Computed values

Ni2S6Ta9 (space group P-62m), r²SCAN geometry; HSE06 + Boltzmann transport with a constant mean free path (remark: the same calculation in r2SCAN missed its lab check; so anisotropic that a polycrystal's value can lie far from the mean); 295 K Hall concentration (unsigned, from the mean Hall coefficient): 0.511 ×10²² cm⁻³; carrier Hall mobility normalised to a mean free path of 1 nm at 295 K: 2.33 cm2/V·s
2H-molybdenum diselenide, B_Mo defect, chemical potentials referenced to the elemental phases; HSE06 hybrid DFT (remark: a hybrid suits this metal reservoir poorly; not checked against measurements); defect formation energy of the -2 charge state for EF at the valence band edge: 6.74 eV
Ti(NH3)I4* → Ti(NH3)I3* + I* on N/Ti-terminated TiN(100); RPBE//rev-vdW-DF2 (remark: this method puts whole depositions too far uphill); reaction energy relative to isolated adsorbed species, without coadsorbate interactions: 0.10 eV
F on O's site in amorphous InGaZnO4 of low density (5.24 g/cm³), at an O site originally bonded to Ga at 1.82 Å, Ga at 1.89 Å, Zn at 2.03 Å, Fermi level at the conduction band minimum, against ½F2 and ½O2; r2SCAN meta-GGA (remark: a learned potential made the glass; not checked against measurements; one site in one model; includes a lasting rearrangement of the glass); defect formation energy E^f[X^q] for q = -1: 0.57 eV
NbNiB (space group Cmcm), r2SCAN structure, axes c < a < b; r2SCAN meta-GGA; vF (Fermi-surface average): 3.78 ×10⁵ m/s
rhombohedral aluminum fluoride, Hf_Al defect; r2SCAN meta-GGA (remark: this charge state isn't settled); r_min(Hf–F), charge state q = +1: 1.95 angstrom; Hf off-site displacement, q = +1: 0.02 angstrom; r_min(Hf–F), charge state q = 0: 2.04 angstrom; Hf off-site displacement, q = 0: 0.00 angstrom; r_min(Hf–F), charge state q = -1: 1.93 angstrom; Hf off-site displacement, q = -1: 0.55 angstrom
gas-phase reaction WOI4 → WI4 + O; ωB97M-V//PBE0-D3(BJ) (remark: not checked against measurements; unsure, as CCSD(T) disagrees); reaction enthalpy at 298 K: 517.1 kJ/mol
α-quartz SiO2(0001) with initially 9.7 Q2 silanols (OH groups) per nm², after 0.7 HF per nm² have adsorbed, removal of one surface atom as H2O(g), lateral cell area of 1.44 nm²; RPBE//r2SCAN+rVV10 (remark: not checked against measurements; an upper bound); ΔE_removal at the most favorable site found, with any ligands drawn from the surface: 0.34 eV